Formula, Symmetry, Functional, Remark, Result
ZrSnHf2Si4O16, Immm, optB86b-vdW, doubtful: it includes the strain energy of another functional's geometry, formation enthalpy -2.9 eV per atom
rhombohedral AlScLu2O6, R3, BLYP, -, hole conductivity effective mass (directional harmonic mean) 1.792 m0